Q: What does PBEsol on HSE06 geometries give for the mean line of the regular Si atoms inside the amorphous SiO2 in a stack of nitrided SiO$_2$ on the (0001) and (000-1) faces of 4H-SiC (remark: one small model of the interface; the frozen core made Si's shifts 12% too large in test molecules)?
A: The RMS deviation of per-atom initial-state Si 2p shifts from their mean is 0.18 eV.

Q: What does PBEsol on HSE06 geometries give for the mean line of the regular Si atoms inside the amorphous SiO2 in a stack of Si(001) with an overlayer of SiO$_2$ (model 3) (remark: one small model of the interface; the frozen core made Si's shifts 12% too large in test molecules)?
A: The RMS deviation of per-atom initial-state Si 2p shifts from their mean is 0.23 eV.

Task: estimate the PBEsol on HSE06 geometries result for the mean line of the regular Si atoms inside the amorphous HfSiO4 in a stack of Si(001)–HfSiO$_4$ interface (remark: one small model of the interface; the frozen core made Si's shifts 12% too large in test molecules).
Answer: RMS deviation of per-atom initial-state Si 2p shifts from their mean 0.26 eV